DFT (r2SCAN) predicts that a Ga atom (bonded to 4 O; 3.86 Å from the defect) at an O vacancy holding one H (charge +1; as H on metal; the missing O was bonded to 3 Ga; nearest metals Ga at 1.9 Å, Ga at 2.2 Å, Ga at 2.2 Å, Ga at 3.2 Å and Ga at 3.4 Å) in amorphous Ga2O3 (remark: not checked against measurements; a learned potential made the glass; without the cell's charged background, about 0.2 eV higher per unit of positive charge; with the core hole its sign may differ) has a Ga 1s BE shift (initial state only) vs. mean Ga BE of the defect-free film of -0.12 eV and an initial-state Ga 1s core-level binding energy shift relative to the same atom in the defect-free structure of -0.27 eV.